When gaseous TaCl4(NH2) (name: amidotetrachlorotantalum) is calculated with r2SCAN-D4//ωB97X-D3(BJ) (remark: not checked against measurements), the vertical IP is 10.21 eV, the adiabatic ionization energy is 9.29 eV, the vertical electron affinity EA_v is 1.74 eV, the AEA is 1.98 eV and the vertical photodetachment energy of the anion is 2.24 eV.
When gaseous SnMe(NMe2) (name: (dimethylamido)(methyl)tin) is calculated with ωB97M-V//ωB97X-D3(BJ) (remark: not checked against measurements), the vertical IP is 8.05 eV, the adiabatic ionization energy is 7.50 eV, the vertical electron affinity EA_v is 0.22 eV, the AEA is 0.44 eV and the vertical photodetachment energy of the anion is 0.68 eV.